Calculated properties

## Y-doped tetragonal (P42/nmc) Hf$_{0.5}$Zr$_{0.5}$O$_2$ with Y on 6.25% of cation sites and compensating vacancies on 1.56% of O sites, epitaxially strained to the (001) plane of the polar phase at -1% biaxial strain, in its own lowest-energy orientation, single Hf$_{15}$Zr$_{15}$Y$_2$O$_{63}$ SQS
r²SCAN+rVV10 results
remark: this method missed its lab check
mean static relative permittivity at constant strain: 43.2
out-of-plane static permittivity at fixed strain, fourfold axis in plane: 56.3
lowest eigenvalue of the clamped static dielectric tensor: 20.0
intermediate principal static κ at fixed strain: 51.0
highest principal component of the static clamped-strain permittivity: 58.7

## Si-Ce co-doped m-HfO$_2$ (P21/c), 6.25 cat% Si and 6.25 cat% Ce, relaxed lattice parameters and positions (zero stress), one Hf$_{28}$Si$_2$Ce$_2$O$_{64}$ SQS, no configurational averaging
HSE results
mean static relative permittivity at constant strain: 17.8
lowest eigenvalue of the clamped static dielectric tensor: 15.5
intermediate principal static κ at fixed strain: 17.9
highest principal component of the static clamped-strain permittivity: 20.0

## monoclinic Hf$_{0.5}$Zr$_{0.5}$O$_2$, space group P21/c, doped with calcium (3.12% of cation sites) and containing 1.56% compensating oxygen vacancies, epitaxially strained to the (001) plane of the polar phase at +1% biaxial strain, in its own lowest-energy orientation, single Zr$_{16}$Hf$_{15}$CaO$_{63}$ SQS
LDA results
remark: not checked against measurements
mean static relative permittivity at constant strain: 18.8
clamped static out-of-plane κ for the long axis along the film normal and the 2-fold axis in the film plane: 15.5
mean high-frequency relative permittivity: 5.09
lowest eigenvalue of the clamped static dielectric tensor: 15.3
intermediate principal static κ at fixed strain: 20.2
highest principal component of the static clamped-strain permittivity: 20.8

## CaTiO$_3$ (perovskite), (001) film at -2% biaxial strain, space group Pm, pseudocubic axes a ≤ b, single domain at 0 K and fixed strain
GGA-PBEsol results
remark: the same calculation in r2SCAN+rVV10 missed its lab check; functionals disagree over twofold along one direction; the cell is polar, so this may be a frozen ferroelectric's response; r2SCAN+rVV10 overestimates undoped CaTiO3's permittivity
isotropic average of the static dielectric tensor: 71.1
out-of-plane static dielectric constant: 58.6
static dielectric tensor component ε$_{aa}$: 76.6
static dielectric constant along b: 78.1
static permittivity ε$_c$: 58.6

## Sr-substituted polar orthorhombic Hf$_{0.25}$Zr$_{0.75}$O$_2$ with Sr on 3.12% of cation sites and 1.56% of the O sites vacant to compensate it, relaxed lattice parameters and positions (zero stress), one Zr$_{24}$Hf$_7$SrO$_{63}$ SQS, no configurational averaging
r²SCAN+rVV10 results
mean static relative permittivity at constant strain: 24.2
static dielectric constant for E ∥ a (long axis), clamped cell: 21.0
clamped static relative permittivity along b: 25.4
static dielectric constant parallel to the polarization axis c at constant strain: 26.3

## rocksalt SrO/BaO (110) superlattice, 3 and 1 cation planes in turn, stress-free, space group Pmmm, pseudocubic axes a ≤ b, single domain at 0 K and fixed strain
GGA-PBEsol results
remark: not checked against measurements
isotropic average of the static dielectric tensor: 36.7
static permittivity ε$_⊥$ perpendicular to the layers: 29.7
static dielectric tensor component ε$_{aa}$: 38.7
static dielectric constant along b: 38.7
static permittivity ε$_c$: 32.8

## monoclinic (P21/c) HfO$_2$ with V on 3.12% of cation sites and N on 1.56% of anion sites, relaxed lattice parameters and positions (zero stress), one Hf$_{31}$VO$_{63}$N SQS, no configurational averaging
r²SCAN+rVV10 results
mean static relative permittivity at constant strain: 17.9
lowest eigenvalue of the clamped static dielectric tensor: 14.9
intermediate principal static κ at fixed strain: 19.0
highest principal component of the static clamped-strain permittivity: 19.9

## cerium-doped Hf$_{0.5}$Zr$_{0.5}$O$_2$, monoclinic P21/c polymorph, 6.25% cation-site doping, epitaxially strained to the (001) plane of the polar phase at -3% biaxial strain, in its own lowest-energy orientation, single Hf$_{15}$Zr$_{15}$Ce$_2$O$_{64}$ SQS
LDA results
remark: not checked against measurements
mean static relative permittivity at constant strain: 18.3
clamped static out-of-plane κ for the long axis along the film normal and the 2-fold axis in the film plane: 15.8
mean high-frequency relative permittivity: 5.34
lowest eigenvalue of the clamped static dielectric tensor: 15.6
intermediate principal static κ at fixed strain: 18.9
highest principal component of the static clamped-strain permittivity: 20.3

## rutile-type TiO$_2$ with 1 Sn substituted for Ti per 8 formula units, (110) film at +2% biaxial strain, space group Cm, the ideal rutile cell's axes a ≤ b, single domain at 0 K and fixed strain
r²SCAN+rVV10 with PBEsol's Born charges and ε∞ results
remark: this method missed its lab check; the cell is polar, so this may be a frozen ferroelectric's response; undoped rutile TiO2 comes out much too soft
isotropic average of the static dielectric tensor: 239
out-of-plane static dielectric constant: 93.5
static dielectric tensor component ε$_{aa}$: 169
static dielectric constant along b: 169
static permittivity ε$_c$: 379

## TiO$_2$ in the rutile structure with Al on 2 of the Ti sites and 1 O site left vacant in 16 formula units, lowest-energy configuration found, (100) film under +1% biaxial strain, space group P1, ideal rutile axes, single domain, 0 K, constant strain
GGA-PBEsol results
remark: the same calculation in r2SCAN+rVV10 missed its lab check; the rutile cell can't hold a distortion that may lower it; the cell is polar, so this may be a frozen ferroelectric's response; undoped rutile TiO2 comes out much too soft
isotropic average of the static dielectric tensor: 106
out-of-plane static dielectric constant: 89.7
static dielectric tensor component ε$_{aa}$: 90.1
static dielectric constant along b: 102
static permittivity ε$_c$: 124

## La/Ta co-doped tetragonal Hf$_{0.5}$Zr$_{0.5}$O$_2$ (P42/nmc) with 6.25% La and 6.25% Ta on the cation sites, relaxed lattice parameters and positions (zero stress), one Hf$_{14}$Zr$_{14}$La$_2$Ta$_2$O$_{64}$ SQS, no configurational averaging
r²SCAN results
remark: the same calculation in r2SCAN+rVV10 missed its lab check
mean static relative permittivity at constant strain: 56.1
lowest eigenvalue of the clamped static dielectric tensor: 21.7
intermediate principal static κ at fixed strain: 69.1
highest principal component of the static clamped-strain permittivity: 77.6

## monoclinic ZrO$_2$, space group P21/c, doped with beryllium (3.12% of cation sites) and containing 1.56% compensating oxygen vacancies, epitaxially strained to the (001) plane of the polar phase at +2% biaxial strain, in its own lowest-energy orientation, single Zr$_{31}$BeO$_{63}$ SQS
GGA-PBEsol results
remark: not checked against measurements
mean static relative permittivity at constant strain: 20.2
clamped out-of-plane static permittivity, with the long and twofold axes both in the film plane: 22.4
mean high-frequency relative permittivity: 5.20
lowest eigenvalue of the clamped static dielectric tensor: 17.1
intermediate principal static κ at fixed strain: 21.1
highest principal component of the static clamped-strain permittivity: 22.4